Ag₂CuAsSe₄ (space group I4̄) was studied in r2SCAN meta-GGA, where its ρ equals 5.72 g/cm³, its decomposition energy (negative if stable) equals 20 meV per atom and its cohesive energy per atom equals 2.96 eV atom⁻¹.